According to HSE06@PBE, a neutral O vacancy (next to 3 La and 1 Y) in LaYO3 (space group P21/m) (30-atom cell) has a calculated maximum gap around the Fermi energy of 4.095 eV and a calculated HOMO-LUMO gap of 1.374 eV.
At the PET-OMat-S (machine-learned potential) level, a neutral hafnium monovacancy (V_Hf) in BaHfS3 (space group I4/mcm, No. 140) (30-atom supercell, referenced to the pure elements) shows a defect formation enthalpy ΔHf of 8.3 eV.
According to DFT-PBE, In2CTe(11-20) (space group R3m, No. 160) (8.0 Å thick) has a nearest-neighbor distance averaged over all atoms of 2.346 Å, a film thickness (nucleus to nucleus) of 6.981 Å and a minimum interatomic distance of 2.137 Å.
According to DFT-PBE, a neutral zirconium monovacancy (V_Zr) (next to 3 C and 3 N) in Zr2CN (space group P-3m1, No. 164) (36-atom supercell) has a D(E) averaged from about 0.4 eV below to about 0.4 eV above EF of 0.253 states/eV per atom.
According to SevenNet-0+D3(BJ) (machine-learned potential), Ga3AlAs2Sb2 (space group P3m1, No. 156) has a bulk modulus B of 55 GPa.
At the DFT (LDA) level, fluorite-type CoSi2(111) (space group Fm-3m, No. 225) (18.4 Å thick) shows a WF of 5.3 eV. In the lab, CoSi2 (Fm-3m) shows a work function of 4.4 eV.
According to DFT-r2SCAN, TiNbAlC(11-20) (space group P-6m2, No. 187) (6.1 Å thick) has a D(E) averaged from about 0.2 eV below to about 0.2 eV above EF of 0.605 states/eV per atom.
According to DFT-PBEsol, a thin (001)-oriented layer of BaCl2 (around 9 angstroms thick, outermost chlorine swapped out for fluorine) has a nearest-neighbor distance averaged over all atoms of 2.863 Å, a distance between the outermost atomic planes of 6.905 Å and a distance from a substituent to the closest unsubstituted atom of the slab of 2.677 Å.
According to DFT-PBEsol, half-Heusler MgCuBi(110) (4.5 Å thick) has a WF of 3.7 eV.
At the DFT-PBEsol level, YAlO3(11-20) (space group R-3c, No. 167) (10.5 Å thick) shows a calculated minimum direct band gap of 4.109 eV.
At the SevenNet-0 (machine-learned potential) level, TiVO4(100) (space group P-421m, No. 113) (6.9 Å thick) shows a surface energy of 0.6 J/m^2.
At the DFT-r2SCAN level, a neutral interstitial boron atom (B_i) in B27 TiSi (32-atom supercell) shows a D(E) averaged from about 0.4 eV below to about 0.4 eV above EF of 0.400 states/eV per atom.
At the optB88-vdW level, tellurium replacing iodine (Te_I) (site 2 of 2) in β-BiI (1 of 12 replaced) (remark: doubtful) shows a net spin magnetic moment per cell of 0.494 μ_B and a largest atomic spin magnetic moment of 0.133 μ_B.
According to DFT-r2SCAN, GeSiCSn(11-20) (space group R3m, No. 160) (3.8 Å thick) has a conduction band minimum below the vacuum level of 4.0 eV.
According to DFT (LDA), Pt2Ni3Cu(001) (space group P2/m, No. 10) (12.5 Å thick) has a surface energy of 2.0 J/m^2.
At the SCAN level, PbSnSeTe(11-20) (space group R3m, No. 160) (4.4 Å thick) shows a VBM depth below vacuum of 4.8 eV.